Calculated properties

PBEsol on r²SCAN+rVV10 geometries run on perovskite (SrZrO3)_8 cell with La occupying 1 and Li occupying 1 of the Sr positions, most stable configuration found, stress-free, Pm symmetry, pseudocubic setting (a ≤ b ≤ c) (remark: this method missed its lab check) finished: optical permittivity along a = 4.71, optical permittivity along b = 4.67, optical permittivity along c = 4.68